Computed values

According to HSE, a Si dangling bond (backed by three O) with added H near the interface of SiO2 on Si(001) (model 4) (3.3 Å into the amorphous SiO2 from interface 1) (remark: one site in one model; its depth differs with its charge; a lower structure may be missing; this method missed its lab check) has a binding energy (positive if bound) relative to interstitial H 4.5 Å into the amorphous SiO2 (Fermi level at the VBM of Si) of 1.54 eV and a binding energy (positive if bound) relative to interstitial H 4.5 Å into the amorphous SiO2 (Fermi level at mid-gap of Si) of 2.67 eV.